Calculated properties

r²SCAN run on Cl solute at the (11-23)[1-100] symmetrical tilt grain boundary in hcp Ru, replacing the least crowded ruthenium atom, one solute atom for every 0.83 nm² (remark: this method missed its lab check) finished: energy change on moving the solute from a substitutional site in bulk Ru to the segregation site = -1.74 eV